{"formula": "diamond cubic elemental silicon", "sg": "Fd-3m, No. 227", "case": "point defect Feᵢ, charge +1, spin 3/2, about C3v symmetry, nucleus: Si with 4 Si at 2.36 to 2.42 Å and 1 Fe at 2.70 Å, 2.7 Å from the atom with the most spin, mean of 3 alike", "xc": "PBEsol on HSE06 geometries", "remark": "the isotropic part lacks core polarization", "isotropic ²⁹Si hyperfine coupling a [MHz]": -3.82, "axial ²⁹Si hyperfine coupling b (A∥ = a + 2b) [MHz]": -0.87}
{"formula": "3C-carborundum", "sg": "F-43m, No. 216", "case": "point defect Cᵢ, 3C polytype, charge 0, spin 1, about D2d symmetry, nucleus: Si with 4 C at 1.87 to 1.89 Å, 7.33 Å from the atom with the most spin, mean of 8 alike", "xc": "DD-PBE0 on HSE06 geometries", "remark": "the isotropic part lacks core polarization", "isotropic ²⁹Si hyperfine coupling a [MHz]": -3.92, "axial ²⁹Si hyperfine coupling b (A∥ = a + 2b) [MHz]": -0.07}